Computed values

| crystal | symmetry | theory | result |
|---|---|---|---|
| TlBi(SeO4)2 | R-3 | DFT (r2SCAN) | main component Vzz of the EFG tensor at Tl 5.01 ×10²¹ V/m²; asymmetry parameter of the electric field gradient at Tl 0.00; main component Vzz of the EFG tensor at Bi -3.19 ×10²¹ V/m²; asymmetry parameter of the electric field gradient at Bi 0.00; absolute value of the nuclear quadrupole coupling constant of bismuth 32.5 MHz; highest-frequency Bi NQR line 5.42 MHz |
| Ca2GaSn | P21/m | DFT (r2SCAN) | main component Vzz of the EFG tensor at Ga 1.77 ×10²¹ V/m²; asymmetry parameter of the electric field gradient at Ga 0.65; absolute value of the nuclear quadrupole coupling constant of gallium 7.33 MHz; highest-frequency Ga NQR line 3.91 MHz; main component Vzz of the EFG tensor at Sn 4.61 ×10²¹ V/m²; asymmetry parameter of the electric field gradient at Sn 0.08 |